First-principles data

At the optB88-vdW level, Ta4InC2P [P-6m2, No. 187] shows a density of states within about 0.2 eV of the Fermi energy of 0.393 states/eV per atom.
According to HSE06, MnFe2 [Cmcm, No. 63] (+1.2% equibiaxial strain in (100)) has a density of states within about 0.2 eV of the Fermi energy of 0.753 states/eV per atom, an E_strain of 6.207 meV per atom and a mean in-plane normal stress in the tension-positive convention of 8.132 GPa.